B2 TiTc | r2SCAN | r2SCAN electron-phonon resistivity at 300 K in the lowest-resistivity direction: 8.12 μΩ cm | resistivity ratio of the least conductive to the most conductive direction at the r2SCAN level: 1 | phonon contribution to the electrical resistivity at 77 K (Ziman formula): 0.95 μΩ cm | temperature coefficient of the phonon-limited resistivity at 300 K in r2SCAN: 0.38 % per K | Drude momentum relaxation time at T = 300 K calculated with r²SCAN: 10.0 fs | unscreened plasma frequency ωp from the r²SCAN functional: 7.75 eV
antiperovskite Sc₃SnC | r2SCAN | r2SCAN electron-phonon resistivity at 300 K in the lowest-resistivity direction: 25.50 μΩ cm | resistivity ratio of the least conductive to the most conductive direction at the r2SCAN level: 1 | phonon-limited resistivity at 77 K from the Ziman formula (r2SCAN): 2.27 μΩ cm | temperature coefficient of the phonon-limited resistivity at 300 K in r2SCAN: 0.41 % per K | Drude momentum relaxation time at T = 300 K calculated with r²SCAN: 21.2 fs | unscreened plasma frequency ωp from the r²SCAN functional: 3.01 eV
Sc2GeTe (space group P-6m2) | r2SCAN | r2SCAN electron-phonon resistivity at 300 K in the lowest-resistivity direction: 29.96 μΩ cm | resistivity ratio of the least conductive to the most conductive direction at the r2SCAN level: 1.78 | phonon-limited resistivity at 77 K from the Ziman formula (r2SCAN): 4.39 μΩ cm | temperature coefficient of the phonon-limited resistivity at 300 K in r2SCAN: 0.37 % per K | Drude momentum relaxation time at T = 300 K calculated with r²SCAN: 32.9 fs | unscreened plasma frequency ωp from the r²SCAN functional: 2.06 eV
NaCo2As2 (space group I4/mmm) | r2SCAN | r2SCAN electron-phonon resistivity at 300 K in the lowest-resistivity direction: 26.26 μΩ cm | resistivity ratio of the least conductive to the most conductive direction at the r2SCAN level: 2.69 | phonon-limited resistivity at 77 K from the Ziman formula (r2SCAN): 5.59 μΩ cm | temperature coefficient of the phonon-limited resistivity at 300 K in r2SCAN: 0.36 % per K | Drude momentum relaxation time at T = 300 K calculated with r²SCAN: 12.8 fs | unscreened plasma frequency ωp from the r²SCAN functional: 3.39 eV
AuCu3-type ThIn₃ | r2SCAN | r2SCAN electron-phonon resistivity at 300 K in the lowest-resistivity direction: 9.44 μΩ cm
ZrBeSi (space group P63/mmc) | r2SCAN | r2SCAN electron-phonon resistivity at 300 K in the lowest-resistivity direction: 13.72 μΩ cm | resistivity ratio of the least conductive to the most conductive direction at the r2SCAN level: 1.09 | phonon-limited resistivity at 77 K from the Ziman formula (r2SCAN): 1.23 μΩ cm | temperature coefficient of the phonon-limited resistivity at 300 K in r2SCAN: 0.44 % per K | Drude momentum relaxation time at T = 300 K calculated with r²SCAN: 49.5 fs | unscreened plasma frequency ωp from the r²SCAN functional: 2.61 eV
C2 Co1 Th1 (space group Amm2) | r2SCAN | r2SCAN electron-phonon resistivity at 300 K in the lowest-resistivity direction: 65.99 μΩ cm | resistivity ratio of the least conductive to the most conductive direction at the r2SCAN level: 1.4 | phonon-limited resistivity at 77 K from the Ziman formula (r2SCAN): 8.38 μΩ cm | temperature coefficient of the phonon-limited resistivity at 300 K in r2SCAN: 0.42 % per K | Drude momentum relaxation time at T = 300 K calculated with r²SCAN: 7.0 fs | unscreened plasma frequency ωp from the r²SCAN functional: 3.03 eV
NaSr3N (space group P63/mmc) | r2SCAN | r2SCAN electron-phonon resistivity at 300 K in the lowest-resistivity direction: 11.94 μΩ cm | resistivity ratio of the least conductive to the most conductive direction at the r2SCAN level: 2.01 | phonon-limited resistivity at 77 K from the Ziman formula (r2SCAN): 3.45 μΩ cm | temperature coefficient of the phonon-limited resistivity at 300 K in r2SCAN: 0.36 % per K | Drude relaxation time at 300 K: 30.4 fs | unscreened plasma frequency ωp from the r²SCAN functional: 2.99 eV
LuScRuPt (space group F-43m) | r2SCAN | r2SCAN electron-phonon resistivity at 300 K in the lowest-resistivity direction: 3.94 μΩ cm | resistivity ratio of the least conductive to the most conductive direction at the r2SCAN level: 1 | phonon-limited resistivity at 77 K from the Ziman formula (r2SCAN): 0.66 μΩ cm | temperature coefficient of the phonon-limited resistivity at 300 K in r2SCAN: 0.36 % per K | Drude relaxation time at 300 K: 66.5 fs | unscreened plasma frequency ωp from the r²SCAN functional: 4.32 eV
Au2 Ba1 (space group P6/mmm) | r2SCAN | r2SCAN electron-phonon resistivity at 300 K in the lowest-resistivity direction: 15.49 μΩ cm | resistivity ratio of the least conductive to the most conductive direction at the r2SCAN level: 2.04 | phonon-limited resistivity at 77 K from the Ziman formula (r2SCAN): 4.36 μΩ cm | temperature coefficient of the phonon-limited resistivity at 300 K in r2SCAN: 0.338 % per K | Drude momentum relaxation time at T = 300 K calculated with r²SCAN: 15.1 fs | unscreened plasma frequency ωp from the r²SCAN functional: 4.17 eV
Al5 Ni2 Zr1 (space group I4/mmm) | r2SCAN | r2SCAN electron-phonon resistivity at 300 K in the lowest-resistivity direction: 11.41 μΩ cm | resistivity ratio of the least conductive to the most conductive direction at the r2SCAN level: 2.22 | phonon-limited resistivity at 77 K from the Ziman formula (r2SCAN): 1.60 μΩ cm | temperature coefficient of the phonon-limited resistivity at 300 K in r2SCAN: 0.388 % per K | Drude momentum relaxation time at T = 300 K calculated with r²SCAN: 19.9 fs | unscreened plasma frequency ωp from the r²SCAN functional: 4.20 eV
Mg1 Pt3 (space group Pm3̄m) | r2SCAN | r2SCAN electron-phonon resistivity at 300 K in the lowest-resistivity direction: 13.03 μΩ cm
Hf1 La1 N2 (space group R3̄m) | r2SCAN | r2SCAN electron-phonon resistivity at 300 K in the lowest-resistivity direction: 18.74 μΩ cm | resistivity ratio of the least conductive to the most conductive direction at the r2SCAN level: 1.66 | phonon-limited resistivity at 77 K from the Ziman formula (r2SCAN): 2.53 μΩ cm | temperature coefficient of the phonon-limited resistivity at 300 K: 0.41 % per K | Drude momentum relaxation time at T = 300 K calculated with r²SCAN: 8.1 fs | unscreened plasma frequency ωp from the r²SCAN functional: 5.29 eV
Ti₂TlC MAX phase | r2SCAN | r2SCAN electron-phonon resistivity at 300 K in the lowest-resistivity direction: 8.95 μΩ cm | resistivity ratio of the least conductive to the most conductive direction at the r2SCAN level: 5.23 | phonon-limited resistivity at 77 K from the Ziman formula (r2SCAN): 1.22 μΩ cm | temperature coefficient of the phonon-limited resistivity at 300 K in r2SCAN: 0.42 % per K | Drude relaxation time at 300 K: 31.2 fs | unscreened plasma frequency ωp from the r²SCAN functional: 3.58 eV
Li1 Mg1 Pd1 Zn1 (space group F4̄3m) | r2SCAN | r2SCAN electron-phonon resistivity at 300 K in the lowest-resistivity direction: 6.60 μΩ cm | resistivity ratio of the least conductive to the most conductive direction at the r2SCAN level: 1 | phonon-limited resistivity at 77 K from the Ziman formula (r2SCAN): 1.13 μΩ cm | temperature coefficient of the phonon-limited resistivity at 300 K in r2SCAN: 0.37 % per K | Drude momentum relaxation time at T = 300 K calculated with r²SCAN: 12.2 fs | unscreened plasma frequency ωp from the r²SCAN functional: 7.79 eV
OsSi (space group Pm-3m) | r2SCAN | r2SCAN electron-phonon resistivity at 300 K in the lowest-resistivity direction: 4.63 μΩ cm | resistivity ratio of the least conductive to the most conductive direction at the r2SCAN level: 1 | phonon contribution to the electrical resistivity at 77 K (Ziman formula): 0.75 μΩ cm | temperature coefficient of the phonon-limited resistivity at 300 K in r2SCAN: 0.37 % per K | Drude momentum relaxation time at T = 300 K calculated with r²SCAN: 27.3 fs | unscreened plasma frequency ωp from the r²SCAN functional: 6.22 eV
ThRhGa (space group P-62m) | r2SCAN | r2SCAN electron-phonon resistivity at 300 K in the lowest-resistivity direction: 36.98 μΩ cm | resistivity ratio of the least conductive to the most conductive direction at the r2SCAN level: 1.63 | phonon-limited resistivity at 77 K from the Ziman formula (r2SCAN): 9.75 μΩ cm | temperature coefficient of the phonon-limited resistivity at 300 K in r2SCAN: 0.35 % per K | Drude relaxation time at 300 K: 8.8 fs | unscreened plasma frequency ωp from the r²SCAN functional: 3.34 eV
La1 P2 Pd2 (space group I4/mmm) | r2SCAN | r2SCAN electron-phonon resistivity at 300 K in the lowest-resistivity direction: 21.68 μΩ cm | resistivity ratio of the least conductive to the most conductive direction at the r2SCAN level: 1.6 | phonon-limited resistivity at 77 K from the Ziman formula (r2SCAN): 5.19 μΩ cm | temperature coefficient of the phonon-limited resistivity at 300 K in r2SCAN: 0.358 % per K | Drude relaxation time at 300 K: 9.2 fs | unscreened plasma frequency ωp from the r²SCAN functional: 4.28 eV
α-ThSi2-type LaSi2 (space group I41/amd) | r2SCAN | r2SCAN electron-phonon resistivity at 300 K in the lowest-resistivity direction: 22.04 μΩ cm | resistivity ratio of the least conductive to the most conductive direction at the r2SCAN level: 1.08 | phonon contribution to the electrical resistivity at 77 K (Ziman formula): 2.88 μΩ cm | temperature coefficient of the phonon-limited resistivity at 300 K in r2SCAN: 0.38 % per K | Drude momentum relaxation time at T = 300 K calculated with r²SCAN: 8.8 fs | unscreened plasma frequency ωp from the r²SCAN functional: 4.96 eV
CsRhGe (space group P4/nmm) | r2SCAN | r2SCAN electron-phonon resistivity at 300 K in the lowest-resistivity direction: 49.55 μΩ cm | resistivity ratio of the least conductive to the most conductive direction at the r2SCAN level: 8.82 | phonon-limited resistivity at 77 K from the Ziman formula (r2SCAN): 14.18 μΩ cm | temperature coefficient of the phonon-limited resistivity at 300 K in r2SCAN: 0.347 % per K | Drude momentum relaxation time at T = 300 K calculated with r²SCAN: 22.2 fs | unscreened plasma frequency ωp from the r²SCAN functional: 1.77 eV
In1 La1 Sn2 (space group P4/mmm) | r2SCAN | r2SCAN electron-phonon resistivity at 300 K in the lowest-resistivity direction: 19.07 μΩ cm | resistivity ratio of the least conductive to the most conductive direction at the r2SCAN level: 1.1 | phonon-limited resistivity at 77 K from the Ziman formula (r2SCAN): 4.30 μΩ cm | temperature coefficient of the phonon-limited resistivity at 300 K in r2SCAN: 0.341 % per K | Drude momentum relaxation time at T = 300 K calculated with r²SCAN: 6.7 fs | unscreened plasma frequency ωp from the r²SCAN functional: 6.10 eV
Ga1 P4 Rb2 Zn3 (space group C222) | r2SCAN | r2SCAN electron-phonon resistivity at 300 K in the lowest-resistivity direction: 34.28 μΩ cm
La4PSe3 (space group Pm-3m) | r2SCAN | r2SCAN electron-phonon resistivity at 300 K in the lowest-resistivity direction: 19.99 μΩ cm | resistivity ratio of the least conductive to the most conductive direction at the r2SCAN level: 1 | phonon-limited resistivity at 77 K from the Ziman formula (r2SCAN): 3.64 μΩ cm | temperature coefficient of the phonon-limited resistivity at 300 K in r2SCAN: 0.352 % per K | Drude momentum relaxation time at T = 300 K calculated with r²SCAN: 11.2 fs | unscreened plasma frequency ωp from the r²SCAN functional: 4.68 eV
Ag1 Mg1 Pd1 (space group P4mm) | r2SCAN | r2SCAN electron-phonon resistivity at 300 K in the lowest-resistivity direction: 3.43 μΩ cm | resistivity ratio of the least conductive to the most conductive direction at the r2SCAN level: 1.34 | phonon-limited resistivity at 77 K from the Ziman formula (r2SCAN): 0.76 μΩ cm | temperature coefficient of the phonon-limited resistivity at 300 K in r2SCAN: 0.36 % per K | Drude relaxation time at 300 K: 26.3 fs | unscreened plasma frequency ωp from the r²SCAN functional: 6.72 eV